Calculated properties

Crystal & Case & Theory & Remark & C_Q(¹⁷O) [MHz] \\
\hline
amorphous Ga-Zn mixed oxide with a molar Ga-to-Zn ratio of 1:5 & O atom (bonded to 1 Ga and 2 Zn; to 1 Ga and 3 Zn without the defect; 3.04 Å from the defect) at interstitial H (charge +1; as a hydroxyl; nearest metals Zn at 2.5 Å, Zn at 2.6 Å, Zn at 2.6 Å, Zn at 2.7 Å and Zn at 2.7 Å) & LAK on r2SCAN geometries & such values missed their lab check; a learned potential made the glass; includes a lasting rearrangement of the glass & 4.34 \\
amorphous In-Zn mixed oxide with a molar In-to-Zn ratio of 1:1 & O atom (bonded to 2 In and 2 Zn; 2.62 Å from the defect) at an O vacancy with one H 3.4 Å away (charge -1; as H on metal; the missing O was bonded to 3 In and 1 Zn; the metals nearest to the vacant site are Zn at 1.6 Å, In at 1.9 Å, In at 1.9 Å, In at 2.8 Å and In at 3.4 Å) & HSE06 on r2SCAN geometries & such values missed their lab check; a learned potential made the glass; it may ionize in a larger cell; metals trap two of the electrons, and in HSE06 such forms are almost never as stable as charge +1 & 2.10 \\